the gas-phase reaction La(NEtMe)3 → La(NEtMe)2 + NEtMe
functional: a collision-limit estimate on r2SCAN-D4//PBE0-D3(BJ)
remark: not checked against measurements
log10 of an upper bound on the high-pressure rate constant in s⁻¹ (200 °C): -14.2
log10 of an upper bound on the high-pressure rate constant in s⁻¹ (300 °C): -8.1
log10 of an upper bound on the high-pressure rate constant in s⁻¹ (400 °C): -3.9

gas-phase reaction Hf(OMe)3(OiPr) → Hf(OMe)2(OiPr) + OMe
functional: a collision-limit estimate on CCSD(T)//PBE0-D3(BJ)
remark: not checked against measurements
log10 of an upper bound on the high-pressure rate constant in s⁻¹ (200 °C): -34.8
log10 of an upper bound on the high-pressure rate constant in s⁻¹ (300 °C): -25.2
log10 of an upper bound on the high-pressure rate constant in s⁻¹ (400 °C): -18.4

gas-phase reaction ZnMe2(py) → ZnMe2 + pyridine, py: pyridine
functional: a collision-limit estimate on ωB97M(2)//PBE0-D3(BJ)
remark: not checked against measurements; at the collision or kT/h limit
log10 of an upper bound on the high-pressure rate constant in s⁻¹ (200 °C): 13.0

gas-phase reaction Hf(NMe2)(OMe)3 → Hf(NMe2)(OMe)2 + OMe
functional: a collision-limit estimate on r2SCAN-D4//PBE0-D3(BJ)
remark: not checked against measurements
log10 of an upper bound on the high-pressure rate constant in s⁻¹ (200 °C): -32.1
log10 of an upper bound on the high-pressure rate constant in s⁻¹ (300 °C): -23.1
log10 of an upper bound on the high-pressure rate constant in s⁻¹ (400 °C): -16.9

gas-phase reaction BBr3(NH3) → BBr3 + NH3
functional: a collision-limit estimate on r2SCAN-D4//PBE0-D3(BJ)
remark: not checked against measurements
log10 of an upper bound on the high-pressure rate constant in s⁻¹ (200 °C): 6.1
log10 of an upper bound on the high-pressure rate constant in s⁻¹ (300 °C): 8.1
log10 of an upper bound on the high-pressure rate constant in s⁻¹ (400 °C): 9.6

the gas-phase reaction WO2I2 → WO2I + I
functional: a collision-limit estimate on ωB97M(2)//PBE0-D3(BJ)
remark: not checked against measurements
log10 of an upper bound on the high-pressure rate constant in s⁻¹ (200 °C): -17.8
log10 of an upper bound on the high-pressure rate constant in s⁻¹ (300 °C): -11.7
log10 of an upper bound on the high-pressure rate constant in s⁻¹ (400 °C): -7.4

gas-phase reaction GeCl2 → GeCl + Cl
functional: a collision-limit estimate on CCSD(T)//PBE0-D3(BJ)
remark: not checked against measurements
log10 of an upper bound on the high-pressure rate constant in s⁻¹ (200 °C): -26.8
log10 of an upper bound on the high-pressure rate constant in s⁻¹ (300 °C): -19.4
log10 of an upper bound on the high-pressure rate constant in s⁻¹ (400 °C): -14.1

gas-phase reaction AlH3(PMe3) → AlH3 + PMe3
functional: a collision-limit estimate on ωB97M-V//PBE0-D3(BJ)
remark: not checked against measurements
log10 of an upper bound on the high-pressure rate constant in s⁻¹ (200 °C): 5.4
log10 of an upper bound on the high-pressure rate constant in s⁻¹ (300 °C): 7.4
log10 of an upper bound on the high-pressure rate constant in s⁻¹ (400 °C): 8.8

the gas-phase reaction B(nBu)Cl2 → BCl2 + nBu
functional: a collision-limit estimate on ωB97M(2)//PBE0-D3(BJ)
remark: not checked against measurements
log10 of an upper bound on the high-pressure rate constant in s⁻¹ (200 °C): -28.5
log10 of an upper bound on the high-pressure rate constant in s⁻¹ (300 °C): -20.0
log10 of an upper bound on the high-pressure rate constant in s⁻¹ (400 °C): -14.0

gas-phase reaction InH2(tBu) → InH2 + tBu
functional: a collision-limit estimate on ωB97M(2)//PBE0-D3(BJ)
remark: not checked against measurements
log10 of an upper bound on the high-pressure rate constant in s⁻¹ (200 °C): -6.4
log10 of an upper bound on the high-pressure rate constant in s⁻¹ (300 °C): -2.1
log10 of an upper bound on the high-pressure rate constant in s⁻¹ (400 °C): 0.9

gas-phase reaction SiF3(OCH2CF3) → SiF3 + OCH2CF3
functional: a collision-limit estimate on ωB97M-V//PBE0-D3(BJ)
remark: not checked against measurements
log10 of an upper bound on the high-pressure rate constant in s⁻¹ (200 °C): -38.1
log10 of an upper bound on the high-pressure rate constant in s⁻¹ (300 °C): -27.9
log10 of an upper bound on the high-pressure rate constant in s⁻¹ (400 °C): -20.8

gas-phase reaction TiF(NMe2)3 → Ti(NMe2)3 + F
functional: a collision-limit estimate on r2SCAN-D4//PBE0-D3(BJ)
remark: not checked against measurements
log10 of an upper bound on the high-pressure rate constant in s⁻¹ (200 °C): -52.5
log10 of an upper bound on the high-pressure rate constant in s⁻¹ (300 °C): -40.3
log10 of an upper bound on the high-pressure rate constant in s⁻¹ (400 °C): -31.8

gas-phase reaction YCp2(tBu) → YCp2 + tBu
functional: a collision-limit estimate on CCSD(T)//PBE0-D3(BJ)
remark: not checked against measurements; the program warned about an electronic state
log10 of an upper bound on the high-pressure rate constant in s⁻¹ (200 °C): -6.9
log10 of an upper bound on the high-pressure rate constant in s⁻¹ (300 °C): -2.1
log10 of an upper bound on the high-pressure rate constant in s⁻¹ (400 °C): 1.2

gas-phase reaction Hf(NMe2)2(OH)2 → Hf(NMe2)2(OH) + OH
functional: a collision-limit estimate on r2SCAN-D4//PBE0-D3(BJ)
remark: not checked against measurements
log10 of an upper bound on the high-pressure rate constant in s⁻¹ (200 °C): -41.0
log10 of an upper bound on the high-pressure rate constant in s⁻¹ (300 °C): -30.9
log10 of an upper bound on the high-pressure rate constant in s⁻¹ (400 °C): -23.8

the gas-phase reaction Cr(hfac)3 → Cr(hfac)2 + hfac, hfac: hexafluoroacetylacetonato
functional: a collision-limit estimate on ωB97M(2)//PBE0-D3(BJ)
remark: not checked against measurements
log10 of an upper bound on the high-pressure rate constant in s⁻¹ (200 °C): -16.2
log10 of an upper bound on the high-pressure rate constant in s⁻¹ (300 °C): -9.5
log10 of an upper bound on the high-pressure rate constant in s⁻¹ (400 °C): -4.8

the gas-phase reaction Mg(CF3)Cl → MgCl + CF3
functional: a collision-limit estimate on PBE0-D3(BJ)
remark: not checked against measurements
log10 of an upper bound on the high-pressure rate constant in s⁻¹ (200 °C): -9.4
log10 of an upper bound on the high-pressure rate constant in s⁻¹ (300 °C): -4.6
log10 of an upper bound on the high-pressure rate constant in s⁻¹ (400 °C): -1.3

the gas-phase reaction Pb(OiPr)4 → Pb(OiPr)3 + OiPr
functional: a collision-limit estimate on r2SCAN-D4//PBE0-D3(BJ)
remark: not checked against measurements
log10 of an upper bound on the high-pressure rate constant in s⁻¹ (200 °C): 2.7
log10 of an upper bound on the high-pressure rate constant in s⁻¹ (300 °C): 5.9
log10 of an upper bound on the high-pressure rate constant in s⁻¹ (400 °C): 8.1

gas-phase reaction Zr(NMe2)3(OH) → Zr(NMe2)3 + OH
functional: a collision-limit estimate on ωB97M-V//PBE0-D3(BJ)
remark: not checked against measurements
log10 of an upper bound on the high-pressure rate constant in s⁻¹ (200 °C): -42.6
log10 of an upper bound on the high-pressure rate constant in s⁻¹ (300 °C): -32.3
log10 of an upper bound on the high-pressure rate constant in s⁻¹ (400 °C): -25.1

gas-phase reaction PtCpMe3 → PtMe3 + Cp
functional: a collision-limit estimate on CCSD(T)//PBE0-D3(BJ)
remark: not checked against measurements
log10 of an upper bound on the high-pressure rate constant in s⁻¹ (200 °C): -14.7
log10 of an upper bound on the high-pressure rate constant in s⁻¹ (300 °C): -8.5
log10 of an upper bound on the high-pressure rate constant in s⁻¹ (400 °C): -4.1

the gas-phase reaction SeMe(SH) → SeMe + SH
functional: a collision-limit estimate on PBE0-D3(BJ)
remark: not checked against measurements
log10 of an upper bound on the high-pressure rate constant in s⁻¹ (200 °C): -9.8
log10 of an upper bound on the high-pressure rate constant in s⁻¹ (300 °C): -5.1
log10 of an upper bound on the high-pressure rate constant in s⁻¹ (400 °C): -1.9

gas-phase reaction Si(NMe2)3(NC4H8) → Si(NMe2)3 + NC4H8, NC4H8: pyrrolidino
functional: a collision-limit estimate on ωB97M-V//PBE0-D3(BJ)
remark: not checked against measurements
log10 of an upper bound on the high-pressure rate constant in s⁻¹ (200 °C): -25.1
log10 of an upper bound on the high-pressure rate constant in s⁻¹ (300 °C): -17.1
log10 of an upper bound on the high-pressure rate constant in s⁻¹ (400 °C): -11.4

gas-phase reaction [InMe2(SMe)]2 → 2 InMe2(SMe)
functional: a collision-limit estimate on PBE0-D3(BJ)
remark: not checked against measurements
log10 of an upper bound on the high-pressure rate constant in s⁻¹ (200 °C): 2.8
log10 of an upper bound on the high-pressure rate constant in s⁻¹ (300 °C): 5.7
log10 of an upper bound on the high-pressure rate constant in s⁻¹ (400 °C): 7.8

the gas-phase reaction LaCp2(NiPr2) → LaCp2 + NiPr2
functional: a collision-limit estimate on r2SCAN-D4//PBE0-D3(BJ)
remark: not checked against measurements
log10 of an upper bound on the high-pressure rate constant in s⁻¹ (200 °C): -16.1
log10 of an upper bound on the high-pressure rate constant in s⁻¹ (300 °C): -9.8
log10 of an upper bound on the high-pressure rate constant in s⁻¹ (400 °C): -5.4

gas-phase reaction Fe(cod)(CO)3 → Fe(cod)(CO)2 + CO, cod: 1,5-cyclooctadiene
functional: a collision-limit estimate on r2SCAN-D4//PBE0-D3(BJ)
remark: not checked against measurements
log10 of an upper bound on the high-pressure rate constant in s⁻¹ (200 °C): 0.5
log10 of an upper bound on the high-pressure rate constant in s⁻¹ (300 °C): 3.7
log10 of an upper bound on the high-pressure rate constant in s⁻¹ (400 °C): 6.0

gas-phase reaction TeMe(vinyl) → TeMe + vinyl
functional: a collision-limit estimate on ωB97M-V//PBE0-D3(BJ)
remark: not checked against measurements; spin-orbit coupling is treated only roughly
log10 of an upper bound on the high-pressure rate constant in s⁻¹ (200 °C): -9.5
log10 of an upper bound on the high-pressure rate constant in s⁻¹ (300 °C): -4.7
log10 of an upper bound on the high-pressure rate constant in s⁻¹ (400 °C): -1.3

gas-phase reaction GeCl3(OiPr) → GeCl3 + OiPr
functional: a collision-limit estimate on ωB97M-V//PBE0-D3(BJ)
remark: not checked against measurements
log10 of an upper bound on the high-pressure rate constant in s⁻¹ (200 °C): -19.9
log10 of an upper bound on the high-pressure rate constant in s⁻¹ (300 °C): -12.9
log10 of an upper bound on the high-pressure rate constant in s⁻¹ (400 °C): -8.0

gas-phase reaction Se(OEt)2 → Se(OEt) + OEt
functional: a collision-limit estimate on r2SCAN-D4//PBE0-D3(BJ)
remark: not checked against measurements
log10 of an upper bound on the high-pressure rate constant in s⁻¹ (200 °C): -4.2
log10 of an upper bound on the high-pressure rate constant in s⁻¹ (300 °C): 0.1
log10 of an upper bound on the high-pressure rate constant in s⁻¹ (400 °C): 3.1

gas-phase reaction Te(nPr)2 → Te(nPr) + nPr
functional: a collision-limit estimate on r2SCAN-D4//PBE0-D3(BJ)
remark: not checked against measurements
log10 of an upper bound on the high-pressure rate constant in s⁻¹ (200 °C): -1.3
log10 of an upper bound on the high-pressure rate constant in s⁻¹ (300 °C): 2.5
log10 of an upper bound on the high-pressure rate constant in s⁻¹ (400 °C): 5.2

gas-phase reaction SiBr3 → SiBr2 + Br
functional: a collision-limit estimate on PBE0-D3(BJ)
remark: not checked against measurements
log10 of an upper bound on the high-pressure rate constant in s⁻¹ (200 °C): -8.8
log10 of an upper bound on the high-pressure rate constant in s⁻¹ (300 °C): -4.5
log10 of an upper bound on the high-pressure rate constant in s⁻¹ (400 °C): -1.4

gas-phase reaction ZrCl3(OtBu) → ZrCl3 + OtBu
functional: a collision-limit estimate on PBE0-D3(BJ)
remark: not checked against measurements
log10 of an upper bound on the high-pressure rate constant in s⁻¹ (200 °C): -34.6
log10 of an upper bound on the high-pressure rate constant in s⁻¹ (300 °C): -25.2
log10 of an upper bound on the high-pressure rate constant in s⁻¹ (400 °C): -18.6

gas-phase reaction SiCl(OH)3 → Si(OH)3 + Cl
functional: a collision-limit estimate on CCSD(T)//PBE0-D3(BJ)
remark: not checked against measurements
log10 of an upper bound on the high-pressure rate constant in s⁻¹ (200 °C): -37.0
log10 of an upper bound on the high-pressure rate constant in s⁻¹ (300 °C): -27.6
log10 of an upper bound on the high-pressure rate constant in s⁻¹ (400 °C): -20.9

the gas-phase reaction PtCl → Pt + Cl
functional: a collision-limit estimate on ωB97M(2)//PBE0-D3(BJ)
remark: not checked against measurements; spin-orbit coupling is treated only roughly; a ground state's spin is unsure; the program warned about an electronic state
log10 of an upper bound on the high-pressure rate constant in s⁻¹ (200 °C): -17.3
log10 of an upper bound on the high-pressure rate constant in s⁻¹ (300 °C): -11.6
log10 of an upper bound on the high-pressure rate constant in s⁻¹ (400 °C): -7.7